[HSE06-D3//r2SCAN+rVV10] Mo(NMe2)4 adsorbed on amorphous SiO2 with 4.1 F per nm², coverage 0.69 per nm², reacted: 1 of its N on 1 Si, its Mo on 2 O, inserted into a surface bond, and in the surface 1 Si-O bond opened (remark: not checked against measurements; one small patch, and a learned potential made the glass; the surface is metastable, as it has a lower form; other products may be lower): reactive adsorption energy from the gas (negative if exothermic) = -0.88 eV